Simulation summary

Compound & Functional & ΔE of the hop [eV] & E$_{mig}$ [eV] \\
\hline
O hopping along O-Si⁴⁺-O in amorphous SiO2, model A (around 79: Si-O-Si 137° and 138°) & PET-MAD (a learned potential) & -0.219 & 1.85 \\
C hopping along Si⁰-Si²⁺-O at a Si(001)/SiO2 interface, model A (entry 3: Si-Si 2.40 Å, Si-O-Si 126°) at +0.6% strain & PET-MAD (a learned potential) & 2.69 & 2.77 \\